DFT results

At the DFT-HSE06 level, ScBi2Te4 (space group R-3m) shows a density of states within about 0.2 eV of the Fermi energy of 0.520 states/eV per atom.